Calculated properties

An O atom (neighbours Ga at 1.84 Å (which has 5 O), Ga at 1.86 Å (4 O), Ga at 1.97 Å (6 O)) in amorphous Ga2O3 (defect-free, quenched sample 3, 1 eV broadening, energy scale calibrated to ZnO's measured peak) was studied in r²SCAN with half a core hole (remark: such values missed their lab check; a learned potential made the glass), where its onset of the O K-edge absorption (where the cross-section reaches 0.25 Mb) equals 532.73 eV, its centroid of the O K-edge absorption (over 528 to 548 eV) equals 539.50 eV, its peak energy of the O K-edge absorption (1st of 2 peaks) equals 535.2 eV and its peak energy of the O K-edge absorption (2nd of 2 peaks) equals 540.4 eV.
An O atom (neighbours In at 2.04 Å (which has 6 O), In at 2.14 Å (5 O), In at 2.15 Å (7 O); 3.4 Å from the defect) at an O vacancy (charge 0; the missing O was bonded to 1 In and 2 Ga; nearest metals Ga at 1.4 Å, Ga at 1.6 Å, In at 2.6 Å, In at 3.8 Å and In at 3.9 Å) in amorphous In-Ga oxide (In:Ga = 1:1) (1 eV broadening, energy scale calibrated to ZnO's measured peak) was studied in LAK with a full core hole on r²SCAN geometries (remark: such values missed their lab check; a learned potential made the glass), where its onset of the O K-edge absorption (where the cross-section reaches 0.25 Mb) equals 531.25 eV, its centroid of the O K-edge absorption (over 528 to 548 eV) equals 538.41 eV, its peak energy of the O K-edge absorption (1st of 5 peaks) equals 533.3 eV, its peak energy of the O K-edge absorption (2nd of 5 peaks) equals 538.2 eV, its peak energy of the O K-edge absorption (3rd of 5 peaks) equals 540.2 eV and its peak energy of the O K-edge absorption (4th of 5 peaks) equals 543.2 eV.
Within r²SCAN with a full core hole, an O atom (neighbours Ga at 1.90 Å (which has 4 O), Zn at 1.92 Å (4 O), Zn at 2.03 Å (4 O), Zn at 2.09 Å (5 O)) in amorphous InGaZnO_x (In/Ga/Zn molar ratio 1/3/6) (defect-free, melt-quenched sample 3, broadened by 1 eV, energy scale aligned to the experimental peak of ZnO) (remark: such values missed their lab check; a learned potential made the glass) is found to have an onset of the O K-edge absorption (where the cross-section reaches 0.25 Mb) of 532.34 eV, a centroid of the O K-edge absorption (over 528 to 548 eV) of 538.72 eV, a peak energy of the O K-edge absorption (1st of 2 peaks) of 534.3 eV and a peak energy of the O K-edge absorption (2nd of 2 peaks) of 537.5 eV.
Within r²SCAN with a full core hole, an O atom (neighbours In at 2.13 Å (which has 5 O), Ga at 2.16 Å (5 O), In at 2.22 Å (5 O), In at 2.27 Å (5 O)) in amorphous InGaZnO_x (In/Ga/Zn molar ratio 3/1/1) (defect-free, melt-quenched sample 2, broadened by 1 eV, energy scale aligned to the experimental peak of ZnO) (remark: such values missed their lab check; a learned potential made the glass) is found to have an onset of the O K-edge absorption (where the cross-section reaches 0.25 Mb) of 531.38 eV, a centroid of the O K-edge absorption (over 528 to 548 eV) of 538.14 eV, a peak energy of the O K-edge absorption (1st of 4 peaks) of 533.4 eV, a peak energy of the O K-edge absorption (2nd of 4 peaks) of 536.7 eV, a peak energy of the O K-edge absorption (3rd of 4 peaks) of 539.1 eV and a peak energy of the O K-edge absorption (4th of 4 peaks) of 545.5 eV.
An O atom (neighbours Ga at 1.84 Å (which has 4 O), Zn at 1.92 Å (4 O), In at 2.17 Å (6 O), In at 2.59 Å (5 O); 2.63 Å from the defect) at an O vacancy (charge 0; the missing O was bonded to 2 In and 1 Ga; nearest metals In at 1.6 Å, In at 1.8 Å, In at 2.7 Å, Ga at 2.8 Å and Ga at 3.4 Å) in amorphous In-Ga-Zn oxide (In:Ga:Zn = 2:1:1) (1 eV broadening, energy scale calibrated to ZnO's measured peak) was studied in r²SCAN with half a core hole (remark: such values missed their lab check; a learned potential made the glass), where its onset of the O K-edge absorption (where the cross-section reaches 0.25 Mb) equals 531.61 eV, its centroid of the O K-edge absorption (over 528 to 548 eV) equals 538.83 eV, its peak energy of the O K-edge absorption (1st of 4 peaks) equals 534.0 eV, its peak energy of the O K-edge absorption (2nd of 4 peaks) equals 535.6 eV, its peak energy of the O K-edge absorption (3rd of 4 peaks) equals 543.2 eV and its peak energy of the O K-edge absorption (4th of 4 peaks) equals 546.1 eV.
Within r²SCAN with a full core hole, an O atom (neighbours Ga at 1.87 Å (which has 4 O), Ga at 1.96 Å (5 O), Ga at 2.02 Å (6 O), In at 2.21 Å (6 O)) in amorphous InGaZnO4 (a-InGaZnO4) (defect-free, melt-quenched sample 4, broadened by 1 eV, energy scale aligned to the experimental peak of ZnO) (remark: such values missed their lab check; a learned potential made the glass) is found to have an onset of the O K-edge absorption (where the cross-section reaches 0.25 Mb) of 532.75 eV, a centroid of the O K-edge absorption (over 528 to 548 eV) of 539.22 eV, a peak energy of the O K-edge absorption (1st of 2 peaks) of 535.4 eV and a peak energy of the O K-edge absorption (2nd of 2 peaks) of 540.6 eV.
An O atom (neighbours Zn at 1.96 Å (which has 4 O), Zn at 2.02 Å (4 O), In at 2.09 Å (4 O), Zn at 2.10 Å (4 O); 2.3 Å from the defect) at an O vacancy (charge 0; the missing O was bonded to 2 In and 2 Zn; nearest metals Zn at 2.1 Å, In at 2.3 Å, Zn at 2.3 Å, In at 2.5 Å and Zn at 2.9 Å) in amorphous In-Ga-Zn oxide (In:Ga:Zn = 5:1:6) (1 eV broadening, energy scale calibrated to ZnO's measured peak) was studied in r²SCAN with a full core hole (remark: such values missed their lab check; a learned potential made the glass; it may ionize in a larger cell), where its onset of the O K-edge absorption (where the cross-section reaches 0.25 Mb) equals 531.28 eV, its centroid of the O K-edge absorption (over 528 to 548 eV) equals 538.48 eV, its peak energy of the O K-edge absorption (1st of 3 peaks) equals 534.4 eV, its peak energy of the O K-edge absorption (2nd of 3 peaks) equals 538.1 eV and its peak energy of the O K-edge absorption (3rd of 3 peaks) equals 540.8 eV.
An O atom (neighbours Zn at 1.95 Å (which has 5 O), In at 2.04 Å (5 O), In at 2.12 Å (6 O); 2.78 Å from the defect) at an O vacancy (charge 0; the missing O was bonded to 4 In; nearest metals In at 2.2 Å, In at 2.2 Å, In at 2.4 Å, In at 2.4 Å and In at 3.1 Å) in amorphous InGaZnO_x (In/Ga/Zn molar ratio 4/2/3) (broadening of 1 eV, energy axis shifted so the ZnO peak matches experiment) was studied in r²SCAN with a full core hole (remark: such values missed their lab check; a learned potential made the glass), where its onset of the O K-edge absorption (where the cross-section reaches 0.25 Mb) equals 530.86 eV, its centroid of the O K-edge absorption (over 528 to 548 eV) equals 538.50 eV, its peak energy of the O K-edge absorption (1st of 4 peaks) equals 533.5 eV, its peak energy of the O K-edge absorption (2nd of 4 peaks) equals 536.1 eV, its peak energy of the O K-edge absorption (3rd of 4 peaks) equals 539.0 eV and its peak energy of the O K-edge absorption (4th of 4 peaks) equals 543.3 eV.
An O atom (of a hydroxyl; neighbours Ga at 1.95 Å (which has 4 O), Zn at 2.01 Å (4 O), In at 2.35 Å (5 O); H at 0.981 Å; 0.98 Å from the defect) at interstitial H (charge +1; as a hydroxyl; nearest metals Ga at 2.5 Å, Zn at 2.6 Å, Zn at 2.6 Å, Ga at 2.7 Å and In at 2.7 Å) in amorphous In-Ga-Zn oxide (In:Ga:Zn = 1:1:2) (1 eV broadening, energy scale calibrated to ZnO's measured peak) was studied in LAK with a full core hole on r²SCAN geometries (remark: such values missed their lab check; a learned potential made the glass), where its onset of the O K-edge absorption (where the cross-section reaches 0.25 Mb) equals 534.36 eV, its centroid of the O K-edge absorption (over 528 to 548 eV) equals 539.51 eV, its peak energy of the O K-edge absorption (1st of 2 peaks) equals 536.0 eV and its peak energy of the O K-edge absorption (2nd of 2 peaks) equals 539.0 eV.
Within r²SCAN with half a core hole, an O atom (neighbours Zn at 1.94 Å (which has 4 O), Zn at 1.96 Å (4 O), Zn at 1.99 Å (5 O), Zn at 2.32 Å (5 O)) in non-crystalline In-Zn oxide of metal composition In:Zn = 1:3 (defect-free, melt-quenched sample 4, broadened by 1 eV, energy scale aligned to the experimental peak of ZnO) (remark: such values missed their lab check; a learned potential made the glass) is found to have an onset of the O K-edge absorption (where the cross-section reaches 0.25 Mb) of 531.56 eV, a centroid of the O K-edge absorption (over 528 to 548 eV) of 538.72 eV, a peak energy of the O K-edge absorption (1st of 2 peaks) of 534.5 eV and a peak energy of the O K-edge absorption (2nd of 2 peaks) of 542.9 eV.
Within r²SCAN with a full core hole, an O atom (neighbours Ga at 1.90 Å (which has 4 O), In at 2.11 Å (5 O), In at 2.25 Å (6 O), In at 2.33 Å (6 O)) in amorphous In-Ga oxide (In:Ga = 3:1) (defect-free, quenched sample 3, 1 eV broadening, energy scale calibrated to ZnO's measured peak) (remark: such values missed their lab check; a learned potential made the glass) is found to have an onset of the O K-edge absorption (where the cross-section reaches 0.25 Mb) of 532.46 eV, a centroid of the O K-edge absorption (over 528 to 548 eV) of 538.10 eV, a peak energy of the O K-edge absorption (1st of 2 peaks) of 534.9 eV and a peak energy of the O K-edge absorption (2nd of 2 peaks) of 537.5 eV.
An O atom (neighbours Ga at 1.85 Å (which has 4 O), Ga at 1.93 Å (4 O), Ga at 2.05 Å (5 O)) in amorphous InGaZnO_x (In/Ga/Zn molar ratio 1/3/2) (defect-free, melt-quenched sample 2, broadened by 1 eV, energy scale aligned to the experimental peak of ZnO) was studied in LAK with a full core hole on r²SCAN geometries (remark: such values missed their lab check; a learned potential made the glass), where its onset of the O K-edge absorption (where the cross-section reaches 0.25 Mb) equals 532.66 eV, its centroid of the O K-edge absorption (over 528 to 548 eV) equals 538.53 eV, its peak energy of the O K-edge absorption (1st of 2 peaks) equals 534.5 eV and its peak energy of the O K-edge absorption (2nd of 2 peaks) equals 537.5 eV.
Within LAK with a full core hole on r²SCAN geometries, an O atom (neighbours Zn at 1.91 Å (which has 4 O), Zn at 2.02 Å (5 O), Zn at 2.06 Å (4 O), In at 2.23 Å (6 O)) in non-crystalline In-Zn oxide of metal composition In:Zn = 1:1 (defect-free, melt-quenched sample 4, broadened by 1 eV, energy scale aligned to the experimental peak of ZnO) (remark: such values missed their lab check; a learned potential made the glass) is found to have an onset of the O K-edge absorption (where the cross-section reaches 0.25 Mb) of 531.67 eV, a centroid of the O K-edge absorption (over 528 to 548 eV) of 538.46 eV, a peak energy of the O K-edge absorption (1st of 2 peaks) of 534.6 eV and a peak energy of the O K-edge absorption (2nd of 2 peaks) of 543.9 eV.
An O atom (neighbours Ga at 1.82 Å (which has 4 O), Zn at 1.97 Å (4 O), In at 2.08 Å (6 O)) in amorphous InGaZnO_x (In/Ga/Zn molar ratio 1/1/4) (defect-free, melt-quenched sample 4, broadened by 1 eV, energy scale aligned to the experimental peak of ZnO) was studied in r²SCAN with a full core hole (remark: such values missed their lab check; a learned potential made the glass), where its onset of the O K-edge absorption (where the cross-section reaches 0.25 Mb) equals 531.91 eV, its centroid of the O K-edge absorption (over 528 to 548 eV) equals 538.60 eV, its peak energy of the O K-edge absorption (1st of 4 peaks) equals 534.6 eV, its peak energy of the O K-edge absorption (2nd of 4 peaks) equals 537.2 eV, its peak energy of the O K-edge absorption (3rd of 4 peaks) equals 541.2 eV and its peak energy of the O K-edge absorption (4th of 4 peaks) equals 545.5 eV.
Within LAK with a full core hole on r²SCAN geometries, an O atom (neighbours Ga at 1.92 Å (which has 5 O), In at 2.05 Å (5 O), In at 2.13 Å (5 O)) in amorphous In-Ga-Zn oxide (In:Ga:Zn = 10:1:1) (defect-free, quenched sample 2, 1 eV broadening, energy scale calibrated to ZnO's measured peak) (remark: such values missed their lab check; a learned potential made the glass) is found to have an onset of the O K-edge absorption (where the cross-section reaches 0.25 Mb) of 531.48 eV, a centroid of the O K-edge absorption (over 528 to 548 eV) of 538.57 eV, a peak energy of the O K-edge absorption (1st of 4 peaks) of 534.0 eV, a peak energy of the O K-edge absorption (2nd of 4 peaks) of 536.9 eV, a peak energy of the O K-edge absorption (3rd of 4 peaks) of 540.5 eV and a peak energy of the O K-edge absorption (4th of 4 peaks) of 546.1 eV.
The O atom (of those within 4 Å) whose 1s level changes most at an O vacancy (charge +2) in amorphous In-Ga-Zn oxide (In:Ga:Zn = 3:1:2) was studied in r²SCAN with a full core hole (remark: such values missed their lab check; a learned potential made the glass; some sites include a lasting rearrangement of the glass), where its onset of the O K-edge absorption (where the cross-section reaches 0.25 Mb, with 1 eV broadening, calibrated to ZnO's measured peak, mean over 16 sites) equals 531.68 eV, its onset of the O K-edge absorption (where the cross-section reaches 0.25 Mb, with 1 eV broadening, calibrated to ZnO's measured peak, lowest of 16 sites) equals 530.54 eV, its onset of the O K-edge absorption (where the cross-section reaches 0.25 Mb, with 1 eV broadening, calibrated to ZnO's measured peak, highest of 16 sites) equals 532.68 eV, its scatter (1σ) of the onset of the O K-edge absorption (over 16 sites) equals 0.57 eV, its centroid of the O K-edge absorption (over 528 to 548 eV, with 1 eV broadening, calibrated to ZnO's measured peak, mean over 16 sites) equals 538.42 eV and its centroid of the O K-edge absorption (over 528 to 548 eV, with 1 eV broadening, calibrated to ZnO's measured peak, lowest of 16 sites) equals 537.82 eV.
An O atom (neighbours In at 2.02 Å (which has 5 O), In at 2.06 Å (5 O), In at 2.32 Å (6 O)) in amorphous InGaZnO_x (In/Ga/Zn molar ratio 2/2/1) (defect-free, melt-quenched sample 3, broadened by 1 eV, energy scale aligned to the experimental peak of ZnO) was studied in r²SCAN with a full core hole (remark: such values missed their lab check; a learned potential made the glass), where its onset of the O K-edge absorption (where the cross-section reaches 0.25 Mb) equals 530.84 eV, its centroid of the O K-edge absorption (over 528 to 548 eV) equals 538.18 eV, its peak energy of the O K-edge absorption (1st of 2 peaks) equals 532.4 eV and its peak energy of the O K-edge absorption (2nd of 2 peaks) equals 537.1 eV.
An O atom (of a hydroxyl; neighbours In at 2.23 Å (which has 6 O), In at 2.28 Å (6 O), In at 2.29 Å (6 O); H at 0.986 Å; 0.99 Å from the defect) at interstitial H (charge +1; as a hydroxyl; nearest metals In at 2.9 Å, In at 2.9 Å, In at 2.9 Å, In at 3.1 Å and In at 3.1 Å) in amorphous In2O3 (1 eV broadening, energy scale calibrated to ZnO's measured peak) was studied in r²SCAN with a full core hole (remark: such values missed their lab check; a learned potential made the glass), where its onset of the O K-edge absorption (where the cross-section reaches 0.25 Mb) equals 533.47 eV, its centroid of the O K-edge absorption (over 528 to 548 eV) equals 539.03 eV, its peak energy of the O K-edge absorption (1st of 2 peaks) equals 535.3 eV and its peak energy of the O K-edge absorption (2nd of 2 peaks) equals 538.2 eV.
The mean spectrum of 8 random O atoms in amorphous In-Ga-Zn oxide (In:Ga:Zn = 4:1:1) (defect-free, quenched sample 2, 1 eV broadening, energy scale calibrated to ZnO's measured peak) was studied in LAK with a full core hole on r²SCAN geometries (remark: such values missed their lab check; a learned potential made the glass), where its onset of the O K-edge absorption (where the cross-section reaches 0.25 Mb) equals 531.78 eV, its centroid of the O K-edge absorption (over 528 to 548 eV) equals 538.41 eV, its peak energy of the O K-edge absorption (1st of 2 peaks) equals 534.6 eV and its peak energy of the O K-edge absorption (2nd of 2 peaks) equals 536.6 eV.
The mean spectrum of 8 random O atoms in amorphous InGaZnO_x (In/Ga/Zn molar ratio 5/1/3) (defect-free, melt-quenched sample 2, broadened by 1 eV, energy scale aligned to the experimental peak of ZnO) was studied in LAK with a full core hole on r²SCAN geometries (remark: such values missed their lab check; a learned potential made the glass), where its onset of the O K-edge absorption (where the cross-section reaches 0.25 Mb) equals 531.69 eV, its centroid of the O K-edge absorption (over 528 to 548 eV) equals 538.35 eV, its peak energy of the O K-edge absorption (1st of 2 peaks) equals 533.9 eV and its peak energy of the O K-edge absorption (2nd of 2 peaks) equals 537.0 eV.
The mean spectrum of 8 random O atoms in amorphous InGaZnO_x (In/Ga/Zn molar ratio 2/1/2) (defect-free, melt-quenched sample 2, broadened by 1 eV, energy scale aligned to the experimental peak of ZnO) was studied in r²SCAN with half a core hole (remark: such values missed their lab check; a learned potential made the glass), where its onset of the O K-edge absorption (where the cross-section reaches 0.25 Mb) equals 531.56 eV, its centroid of the O K-edge absorption (over 528 to 548 eV) equals 538.64 eV, its peak energy of the O K-edge absorption (1st of 3 peaks) equals 534.1 eV, its peak energy of the O K-edge absorption (2nd of 3 peaks) equals 537.0 eV and its peak energy of the O K-edge absorption (3rd of 3 peaks) equals 539.7 eV.